DFT results

crystal  case  theory  remark  ¹¹⁵In C_Q [MHz]
amorphous InGaZnO4 generated with a cooling rate of 270 K/ps  In atom (bonded to 6 O; 3.76 Å from the defect) at an O vacancy holding one H (charge +1; as H on metal; the missing O was bonded to 2 In and 2 Zn; nearest metals In at 1.9 Å, In at 2.4 Å, Zn at 2.8 Å, Zn at 2.8 Å and Zn at 3.0 Å)  LAK on r²SCAN geometries  such values missed their lab check, which had only other elements; a learned potential made the glass; the sign means little, as η is near 1  230